Cd2PbS3 [P63mc] by r2SCAN => volume 28.4 Å³/atom
WTa2Mo3 [Cmm2] by r2SCAN => volume 16.4 Å³/atom
AuPdSn [F-43m] by HSE06 => volume 20.9 Å³/atom
La3Y3In2GaGe3 [C2] by SCAN+rVV10 (remark: doubtful: it includes the strain energy of another functional's geometry) => formation energy -0.82 eV/atom